According to DD-RSH-CAM, zinc in an interstitial position in cubic yttrium oxide (remark: a lower state may be missing; the host's gap may be too wide; this method missed its lab check) has a transition level ε(0/+2) measured from the VBM of 5.58 eV and a transition level ε(0/+2) measured down from the CBM of 1.50 eV.